First-principles data

Calculations on a sheet of Sb2S3 in P21/m (3 layers) with LDA yield an electron affinity of 4.23 eV. With r²SCAN, we obtain for A15 Ta3Au in #223 a lattice constant a of 5.210 Å. Measurements on Ta3Au (Pm-3n) find a = 5.224 Å (A15). With r²SCAN, we obtain for a neutral Si vacancy defect (VSi) (site 1 of 3) in monoclinic W2GeSi3 in #11 (24-atom cell) a density of states within about 0.4 eV of the Fermi level of 0.333 states/eV per atom. With r2SCAN+D3(BJ)-ATM, we obtain for Cd on the B site (CdB) in rhombohedral Ba2MgB2O6 in #166 (1 in 8) a net spin moment of the cell of 1 μB and a largest spin moment on one atom of 0.209 μB. With DD-PBE0, we obtain for Bi substituting for Ge in GeS2 in P42/nmc (1 in 8) a calculated widest gap near the Fermi level of 1.186 eV and a calculated gap between filled and empty levels of 0.000 eV. Measurements on undoped GeS2 (phase not stated) find a band gap of 3.4 eV. With HSE06+D3, we obtain for a two-dimensional structure of trigonal cadmium iodide (CdI2) in #164 (2 layers) a mean distance to the nearest neighbour of 3.002 Å, a height between the outermost atoms of 10.45 Å and a mean spacing of the layers of 7.027 Å. With OFR2, we obtain for monoclinic Hf8Ni6CuAu intermetallic in #8 (remark: doubtful: it includes the strain energy of another functional's geometry) a formation energy of -0.46 eV per atom. Calculations on the (110) surface of V4Mo4Cr in I4/mmm (6.4 Å film) with PBEsol yield a work function of 4.81 eV. Calculations on a sheet of Sb2Se3 in P21/c (2 layers) with TM yield a hole mass (harmonic mean over directions) of 0.428 m_e. Calculations on tetragonal Ru3RhAl4 intermetallic in #123 with MACE-MPA-0 (machine-learned potential) yield an elastic constant C44 of 118.8 GPa, a Poisson's ratio (Hill average) of 0.237, a longitudinal speed of sound in a polycrystal of 6.788 km/s, a transverse speed of sound in a polycrystal of 3.986 km/s and an elastic Debye temperature of 551.4 K. Calculations on tetragonal Co3NiAg2Al6 intermetallic in #107 with PBEsol yield a calculated band gap of 0.00 eV. Calculations on In3Se4 in R-3m with LDA yield a formation energy of -0.52 eV per atom. Calculations on orthorhombic ytterbium palladium silicide YbPd2Si in #62 with HSE06 yield a calculated band gap of 0.00 eV. Calculations on monoclinic titanium iron nitride Ti5FeN6 in #12 with PBEsol (remark: not the ground state) yield a volume of 9.3 Å³ per atom. Calculations on orthorhombic Sn2Si3C4Ge in #44 with LDA yield a density of states within about 0.2 eV of the Fermi level of 0.227 states/eV per atom. With vdW-DF2, we obtain for tetragonal Mg5Hf3 intermetallic in #123 (remark: doubtful: it relaxed to a cell whose proportions differ from the given one's by over 8%) a density of states within about 0.4 eV of the Fermi level of 0.693 states/eV per atom.